Computed values

A sheet of WMoTeS2Se was studied in DFT-PBEsol, where its E_mix (reference: WMoS3Se and WMoTe3Se sheets of the same type) equals 26.45 meV atom⁻¹.